Ti2TcGa (P4/mmm) was studied in DFT-r2SCAN, where its mean atomic volume equals 15.2 Å³ per atom.